Calculated properties

Q: What does r²SCAN give for Th$_4$N$_4$BrF$_3$ (space group I4mm)?
A: The average volume per atom is 17.8 Å^3/atom.